Relaxed structures from a DFT study of the ligand transfer F* + Al(CH3)3 → CH3* + AlF(CH3)2, which hands CH3 to the added Al atom (originally bonded to 5 F) on α-AlF3(01-12) with one added AlF3 unit

They can include metastable forms and reference structures, such as a clean host or a free molecule. Learned potentials proposed many of the starting structures, and made any amorphous part.

A slab (Al50C3F147H9), relaxed in r2SCAN+rVV10 with the first 56 atoms held:
209
Lattice="13.872 0 0 0.5614 13.8607 0 0 0 30" pbc="T T F"
F 6.68 0.451 6
F 13.616 0.451 6.001
F 3.353 3.916 6
F 10.285 3.914 6.001
F 6.958 7.379 6.001
F 13.898 7.383 6
F 3.633 10.847 6
F 10.57 10.849 6
F 1.965 0.369 7.363
F 8.901 0.369 7.363
F 3.991 1.794 7.396
F 10.927 1.794 7.397
F 5.574 3.834 7.363
F 12.509 3.834 7.362
F 0.663 5.26 7.395
F 7.6 5.259 7.396
F 2.246 7.3 7.363
F 9.181 7.299 7.362
F 4.272 8.725 7.396
F 11.207 8.725 7.395
F 5.854 10.765 7.363
F 12.791 10.765 7.363
F 0.944 12.19 7.396
F 7.88 12.19 7.396
Al 0.153 0.141 7.579
Al 7.089 0.141 7.579
Al 3.762 3.606 7.579
Al 10.697 3.606 7.58
Al 0.434 7.072 7.579
Al 7.37 7.071 7.579
Al 4.042 10.536 7.579
Al 10.978 10.537 7.579
Al 3.605 0.18 7.966
Al 10.541 0.18 7.967
Al 0.277 3.646 7.966
Al 7.214 3.645 7.967
Al 3.886 7.111 7.966
Al 10.822 7.111 7.965
Al 0.559 10.576 7.966
Al 7.494 10.576 7.966
F 6.93 1.913 8.076
F 13.866 1.913 8.076
F 2.002 3.298 8.083
F 8.938 3.297 8.086
F 3.603 5.378 8.076
F 10.539 5.378 8.075
F 5.611 6.763 8.085
F 12.546 6.763 8.082
F 7.211 8.843 8.075
F 14.147 8.843 8.077
F 2.283 10.227 8.084
F 9.219 10.228 8.083
F 3.883 12.308 8.076
F 10.819 12.308 8.077
F 5.891 13.693 8.084
F 12.827 13.693 8.084
F 11.036 3.355 9.426
F 0.813 6.848 9.406
F 7.74 6.798 9.422
F 4.417 10.247 9.416
F 11.353 10.269 9.427
F 4.087 3.351 9.459
F 1.085 13.783 9.457
F 8.026 13.751 9.46
F 3.31 0.624 9.605
F 10.256 0.604 9.623
F 6.956 4.05 9.629
F 13.888 4.016 9.612
F 3.559 7.531 9.612
F 10.494 7.541 9.611
F 7.167 11.001 9.608
F 14.118 10.95 9.625
F 4.566 12.383 10.825
F 5.486 0.59 10.906
F 12.414 0.617 10.927
F 4.259 5.468 10.878
F 11.196 5.497 10.896
F 5.718 7.519 10.871
F 12.651 7.594 10.884
F 7.862 8.934 10.865
F 2.405 10.969 10.895
F 9.337 10.988 10.88
F 11.513 12.408 10.882
F 7.654 2.003 10.968
F 9.073 4.092 10.979
F 0.945 8.937 10.969
F 0.687 2.026 11.096
F 2.12 4.06 11.087
Al 0.528 7.215 11.128
Al 7.464 7.195 11.137
Al 4.156 10.655 11.127
Al 11.095 10.681 11.141
Al 0.286 0.256 11.22
Al 7.233 0.267 11.223
Al 3.904 3.724 11.216
Al 10.808 3.742 11.157
Al 3.764 0.257 11.306
Al 4.002 7.189 11.342
Al 10.938 7.229 11.342
Al 7.621 10.662 11.322
Al 10.698 0.283 11.366
Al 7.358 3.733 11.393
Al 0.368 3.778 11.353
F 13.936 5.546 11.43
Al 0.687 10.667 11.379
F 12.506 3.374 11.507
F 3.507 2.007 11.642
F 10.408 2.044 11.633
F 5.632 3.359 11.56
F 7.076 5.506 11.619
F 2.243 6.864 11.598
F 9.183 6.896 11.613
F 3.764 8.959 11.612
F 10.675 8.99 11.615
F 5.87 10.337 11.612
F 12.802 10.336 11.638
F 7.384 12.406 11.631
F 14.303 12.4 11.579
F 2.586 13.764 11.574
F 9.519 13.774 11.619
F 3.843 4.199 12.944
F 10.689 4.217 12.938
F 14.086 7.492 12.927
F 7.136 7.664 12.885
F 3.865 11.13 12.875
F 10.778 11.156 12.885
F 0.021 0.489 12.972
F 6.958 0.66 12.985
F 7.988 10.304 13.047
F 4.761 13.731 12.987
F 7.699 3.533 13.131
F 0.362 3.94 13.114
F 4.39 6.926 13.059
F 11.319 6.98 13.065
F 1.072 10.424 13.117
F 11.677 13.854 13.073
F 2.193 0.639 14.235
F 9.112 0.628 14.345
F 4.318 2.05 14.293
F 8.115 12.437 14.305
F 11.25 2.179 14.373
F 2.329 7.496 14.355
F 9.272 7.621 14.361
F 4.499 9.044 14.374
F 11.455 9.11 14.414
F 2.215 3.444 14.473
F 7.85 5.62 14.519
Al 7.537 7.338 14.533
Al 4.223 10.773 14.522
Al 11.199 10.85 14.532
F 5.986 10.976 14.541
F 12.942 11.05 14.471
Al 10.919 3.889 14.625
Al 0.601 7.32 14.603
F 1.284 12.504 14.598
Al 3.913 0.346 14.712
Al 0.444 0.399 14.732
Al 7.387 0.353 14.724
F 13.921 2.133 14.67
Al 3.972 3.784 14.703
F 5.717 4.089 14.658
Al 7.78 10.752 14.807
Al 10.846 0.429 14.892
Al 0.53 3.802 14.905
Al 4.094 7.277 14.877
Al 11.016 7.372 14.883
Al 7.478 3.838 15.006
F 0.858 5.597 15.026
Al 0.826 10.789 14.981
F 5.628 0.031 15.084
F 12.612 0.072 15.148
F 7.174 2.065 15.136
F 9.3 3.531 15.126
F 12.617 4.135 15.148
F 3.738 5.514 15.106
F 10.689 5.584 15.084
F 5.907 7.034 15.109
F 12.806 7.056 15.113
F 9.551 10.488 15.098
F 4.11 12.444 15.113
F 0.51 8.97 15.15
F 7.441 8.998 15.188
F 2.631 10.442 15.153
F 11.048 12.474 15.159
F 1.061 0.81 16.402
F 3.502 0.827 16.374
F 3.591 3.262 16.405
F 3.775 7.752 16.445
F 8.323 13.763 16.416
F 10.551 0.904 16.466
F 10.694 7.79 16.466
F 7.56 11.236 16.495
F 1.032 3.378 16.576
F 7.343 4.239 16.618
F 0.518 11.083 16.589
Al 2.304 2.059 17.057
Al 8.13 12.515 17.702
H 10.173 10.973 17.878
H 10.651 12.672 17.999
H 5.691 13.185 18.066
C 9.886 11.946 18.29
C 6.553 13.001 18.714
C 2.38 1.977 18.966
H 6.155 0.059 19.285
H 2.164 0.968 19.325
H 3.376 2.242 19.329
H 1.669 2.652 19.447
H 9.941 11.843 19.377
H 6.259 12.233 19.433

A slab (Al50C3F147H9), relaxed in r2SCAN+rVV10 with the first 56 atoms held:
209
Lattice="13.872 0 0 0.5614 13.8607 0 0 0 30" pbc="T T F"
F 6.68 0.451 6
F 13.616 0.451 6.001
F 3.353 3.916 6
F 10.285 3.914 6.001
F 6.958 7.379 6.001
F 13.898 7.383 6
F 3.633 10.847 6
F 10.57 10.849 6
F 1.965 0.369 7.363
F 8.901 0.369 7.363
F 3.991 1.794 7.396
F 10.927 1.794 7.397
F 5.574 3.834 7.363
F 12.509 3.834 7.362
F 0.663 5.26 7.395
F 7.6 5.259 7.396
F 2.246 7.3 7.363
F 9.181 7.299 7.362
F 4.272 8.725 7.396
F 11.207 8.725 7.395
F 5.854 10.765 7.363
F 12.791 10.765 7.363
F 0.944 12.19 7.396
F 7.88 12.19 7.396
Al 0.153 0.141 7.579
Al 7.089 0.141 7.579
Al 3.762 3.606 7.579
Al 10.697 3.606 7.58
Al 0.434 7.072 7.579
Al 7.37 7.071 7.579
Al 4.042 10.536 7.579
Al 10.978 10.537 7.579
Al 3.605 0.18 7.966
Al 10.541 0.18 7.967
Al 0.277 3.646 7.966
Al 7.214 3.645 7.967
Al 3.886 7.111 7.966
Al 10.822 7.111 7.965
Al 0.559 10.576 7.966
Al 7.494 10.576 7.966
F 6.93 1.913 8.076
F 13.866 1.913 8.076
F 2.002 3.298 8.083
F 8.938 3.297 8.086
F 3.603 5.378 8.076
F 10.539 5.378 8.075
F 5.611 6.763 8.085
F 12.546 6.763 8.082
F 7.211 8.843 8.075
F 14.147 8.843 8.077
F 2.283 10.227 8.084
F 9.219 10.228 8.083
F 3.883 12.308 8.076
F 10.819 12.308 8.077
F 5.891 13.693 8.084
F 12.827 13.693 8.084
F 11.079 3.343 9.421
F 0.809 6.801 9.42
F 7.75 6.81 9.423
F 4.423 10.255 9.415
F 11.356 10.27 9.423
F 8.035 13.731 9.418
F 4.123 3.356 9.457
F 1.072 13.749 9.459
F 3.282 0.616 9.602
F 10.25 0.607 9.619
F 6.905 4.073 9.613
F 13.857 4.058 9.621
F 3.572 7.523 9.619
F 10.507 7.54 9.614
F 7.18 10.999 9.615
F 14.103 11.008 9.606
F 4.563 12.396 10.833
F 5.465 0.593 10.852
F 0.669 2.007 10.936
F 7.618 2.013 10.875
F 2.136 4.06 10.937
F 9.071 4.075 10.863
F 4.273 5.478 10.932
F 11.21 5.49 10.882
F 5.735 7.532 10.874
F 12.669 7.537 10.88
F 0.94 8.942 10.852
F 7.882 8.952 10.884
F 2.408 10.983 10.866
F 9.347 10.999 10.885
F 11.497 12.412 10.882
F 12.403 0.598 10.954
Al 7.214 0.28 11.134
Al 10.816 3.747 11.139
Al 0.549 7.204 11.136
Al 7.485 7.209 11.139
Al 4.162 10.668 11.125
Al 11.098 10.677 11.136
Al 0.284 0.27 11.218
Al 3.888 3.733 11.216
Al 3.75 0.268 11.304
Al 7.36 3.747 11.346
Al 10.956 7.215 11.35
Al 0.692 10.666 11.316
Al 7.631 10.68 11.35
Al 10.679 0.286 11.357
Al 0.416 3.744 11.363
Al 4.022 7.207 11.356
F 3.504 2.011 11.624
F 10.42 2.05 11.614
F 5.621 3.4 11.608
F 12.527 3.428 11.603
F 7.103 5.512 11.611
F 14.027 5.517 11.609
F 2.263 6.9 11.618
F 9.204 6.896 11.614
F 3.771 8.979 11.608
F 10.707 8.981 11.615
F 12.815 10.345 11.612
F 5.876 10.355 11.617
F 7.379 12.44 11.61
F 14.324 12.41 11.629
F 2.577 13.779 11.601
F 9.487 13.81 11.6
F 6.912 0.73 12.877
F 10.517 4.218 12.877
F 7.178 7.685 12.873
F 14.111 7.691 12.878
F 3.84 11.148 12.869
F 10.811 11.145 12.881
F 0.052 0.668 12.973
F 7.796 3.481 13.048
F 3.635 4.15 12.961
F 1.079 10.321 13.037
F 4.744 13.768 13
F 11.017 0.004 13.077
F 0.763 3.504 13.075
F 11.343 6.95 13.074
F 4.42 6.979 13.073
F 8.025 10.42 13.073
F 4.299 2.072 14.278
F 5.775 4.14 14.322
F 1.22 12.453 14.306
F 2.183 0.625 14.371
F 11.194 2.154 14.419
F 0.935 5.625 14.428
F 7.898 5.634 14.39
F 2.39 7.609 14.408
F 9.33 7.599 14.435
F 4.558 9.096 14.416
F 11.481 9.086 14.398
F 6.006 11.07 14.397
F 8.163 12.552 14.435
Al 7.313 0.435 14.54
F 9.05 0.651 14.469
Al 10.914 3.892 14.53
F 12.65 4.129 14.465
Al 0.658 7.348 14.52
Al 7.585 7.358 14.521
Al 4.277 10.821 14.509
Al 11.181 10.814 14.531
F 12.952 11.013 14.519
Al 0.427 0.363 14.718
Al 3.911 0.383 14.74
Al 4.053 3.841 14.697
Al 0.863 10.768 14.797
Al 10.822 0.406 14.911
Al 0.561 3.851 14.908
Al 7.485 3.888 14.882
Al 4.16 7.326 14.908
Al 11.092 7.338 14.91
Al 7.766 10.806 14.911
F 12.577 0.032 15.032
F 2.331 3.513 15.032
F 5.667 0.07 15.064
F 0.216 2.081 15.097
F 7.157 2.09 15.078
F 9.288 3.571 15.1
F 10.776 5.55 15.133
F 3.833 5.568 15.097
F 5.966 7.033 15.109
F 12.902 7.056 15.1
F 7.444 9.011 15.117
F 2.642 10.498 15.099
F 9.56 10.48 15.108
F 11.053 12.447 15.143
F 4.134 12.481 15.135
F 0.541 9.018 15.166
F 3.678 0.881 16.436
F 4.445 3.398 16.407
F 1.388 13.802 16.421
F 10.579 0.798 16.511
F 0.317 4.273 16.505
F 7.207 4.32 16.465
F 3.857 7.79 16.481
F 10.832 7.782 16.493
F 7.447 11.208 16.493
F 0.648 11.256 16.483
F 6.043 1.441 17.515
Al 4.504 2.044 17.555
H 3.721 12.399 17.733
Al 1.144 12.544 17.707
H 12.647 13.437 18.089
H 3.005 10.915 18.35
C 2.899 12.005 18.337
C 13.422 12.972 18.704
H 2.436 2.701 18.846
C 3.436 2.349 19.114
H 12.983 12.08 19.16
H 3.082 12.339 19.362
H 13.631 13.666 19.524
H 3.32 1.438 19.706
H 3.878 3.103 19.768

A slab (Al49CF146H3), relaxed in r2SCAN+rVV10 with the first 56 atoms held:
199
Lattice="13.872 0 0 0.5614 13.8607 0 0 0 30" pbc="T T F"
F 6.68 0.451 6
F 13.616 0.451 6.001
F 3.353 3.916 6
F 10.285 3.914 6.001
F 6.958 7.379 6.001
F 13.898 7.383 6
F 3.633 10.847 6
F 10.57 10.849 6
F 1.965 0.369 7.363
F 8.901 0.369 7.363
F 3.991 1.794 7.396
F 10.927 1.794 7.397
F 5.574 3.834 7.363
F 12.509 3.834 7.362
F 0.663 5.26 7.395
F 7.6 5.259 7.396
F 2.246 7.3 7.363
F 9.181 7.299 7.362
F 4.272 8.725 7.396
F 11.207 8.725 7.395
F 5.854 10.765 7.363
F 12.791 10.765 7.363
F 0.944 12.19 7.396
F 7.88 12.19 7.396
Al 0.153 0.141 7.579
Al 7.089 0.141 7.579
Al 3.762 3.606 7.579
Al 10.697 3.606 7.58
Al 0.434 7.072 7.579
Al 7.37 7.071 7.579
Al 4.042 10.536 7.579
Al 10.978 10.537 7.579
Al 3.605 0.18 7.966
Al 10.541 0.18 7.967
Al 0.277 3.646 7.966
Al 7.214 3.645 7.967
Al 3.886 7.111 7.966
Al 10.822 7.111 7.965
Al 0.559 10.576 7.966
Al 7.494 10.576 7.966
F 6.93 1.913 8.076
F 13.866 1.913 8.076
F 2.002 3.298 8.083
F 8.938 3.297 8.086
F 3.603 5.378 8.076
F 10.539 5.378 8.075
F 5.611 6.763 8.085
F 12.546 6.763 8.082
F 7.211 8.843 8.075
F 14.147 8.843 8.077
F 2.283 10.227 8.084
F 9.219 10.228 8.083
F 3.883 12.308 8.076
F 10.819 12.308 8.077
F 5.891 13.693 8.084
F 12.827 13.693 8.084
F 11.035 3.353 9.426
F 0.812 6.846 9.406
F 7.741 6.805 9.427
F 4.417 10.25 9.418
F 11.349 10.275 9.431
F 8.044 13.734 9.424
F 4.088 3.347 9.458
F 1.081 13.785 9.462
F 3.295 0.619 9.604
F 10.252 0.602 9.624
F 13.891 4.011 9.613
F 6.956 4.062 9.625
F 3.562 7.528 9.613
F 10.497 7.538 9.611
F 14.118 10.949 9.625
F 7.183 10.992 9.619
F 5.478 0.588 10.847
F 4.565 12.383 10.83
F 12.408 0.614 10.942
F 7.656 2.007 10.911
F 4.263 5.462 10.879
F 11.199 5.492 10.895
F 5.721 7.515 10.87
F 12.652 7.591 10.886
F 7.868 8.941 10.902
F 2.403 10.965 10.892
F 9.339 10.999 10.896
F 11.503 12.413 10.894
F 9.074 4.091 10.989
F 0.947 8.934 10.97
Al 7.225 0.273 11.143
F 0.688 2.021 11.103
F 2.124 4.052 11.092
Al 0.53 7.213 11.13
Al 7.467 7.196 11.145
Al 4.155 10.653 11.133
Al 0.285 0.252 11.226
Al 3.907 3.72 11.215
Al 10.812 3.742 11.158
Al 11.093 10.679 11.151
Al 3.762 0.253 11.304
Al 4.005 7.185 11.344
Al 10.94 7.227 11.345
Al 10.692 0.285 11.369
Al 7.359 3.733 11.387
Al 0.37 3.775 11.355
F 13.939 5.541 11.429
Al 0.688 10.663 11.381
Al 7.626 10.672 11.36
F 12.508 3.368 11.505
F 3.515 2.001 11.642
F 10.403 2.045 11.633
F 5.638 3.345 11.551
F 7.08 5.498 11.627
F 2.246 6.859 11.594
F 9.186 6.888 11.611
F 3.769 8.955 11.612
F 10.675 8.987 11.617
F 5.871 10.346 11.618
F 12.802 10.336 11.634
F 7.381 12.436 11.622
F 14.304 12.398 11.578
F 2.587 13.763 11.586
F 9.497 13.798 11.62
F 6.897 0.733 12.89
F 3.86 4.184 12.945
F 10.695 4.205 12.941
F 14.091 7.487 12.927
F 7.134 7.647 12.886
F 3.846 11.125 12.875
F 10.794 11.154 12.895
F 13.888 0.481 12.978
F 4.792 13.74 12.99
F 11.073 0.006 13.089
F 7.687 3.486 13.134
F 0.362 3.936 13.115
F 4.394 6.921 13.057
F 11.32 6.965 13.063
F 1.061 10.421 13.12
F 8.004 10.396 13.088
F 2.199 0.625 14.235
F 4.325 2.034 14.297
F 2.333 7.482 14.344
F 9.062 0.624 14.41
F 11.238 2.165 14.39
F 9.273 7.59 14.364
F 4.506 9.034 14.39
F 11.445 9.095 14.407
F 5.983 10.997 14.439
F 8.137 12.527 14.431
Al 7.324 0.404 14.535
F 2.22 3.432 14.466
F 7.839 5.601 14.51
Al 7.534 7.333 14.539
Al 4.244 10.769 14.519
Al 11.186 10.835 14.549
F 12.936 11.027 14.51
Al 10.924 3.88 14.63
Al 0.607 7.314 14.605
F 1.276 12.5 14.6
Al 3.914 0.336 14.725
Al 0.447 0.393 14.737
F 13.927 2.126 14.668
Al 3.972 3.774 14.706
F 5.726 4.046 14.67
Al 10.848 0.414 14.915
Al 0.535 3.796 14.906
Al 4.097 7.271 14.881
Al 11.016 7.361 14.884
Al 7.755 10.776 14.928
Al 7.486 3.84 15.016
F 0.864 5.588 15.027
Al 0.834 10.78 14.991
F 5.671 0.067 15.118
F 9.296 3.52 15.116
F 12.621 4.121 15.148
F 3.747 5.5 15.098
F 10.692 5.568 15.088
F 5.902 7.005 15.11
F 12.811 7.048 15.104
F 2.644 10.45 15.142
F 9.554 10.495 15.118
F 4.133 12.449 15.113
F 12.611 0.076 15.16
F 7.199 2.019 15.2
F 0.525 8.96 15.158
F 7.427 8.977 15.157
F 11.054 12.475 15.161
F 1.067 0.806 16.403
F 3.509 0.822 16.382
F 3.593 3.254 16.404
F 3.752 7.723 16.447
F 10.513 0.893 16.477
F 10.703 7.762 16.47
F 7.453 11.204 16.507
F 1.037 3.373 16.573
F 7.352 4.223 16.628
F 0.555 11.079 16.602
Al 2.305 2.056 17.066
C 2.374 1.992 18.975
H 2.165 0.987 19.347
H 3.363 2.275 19.341
H 1.652 2.666 19.44
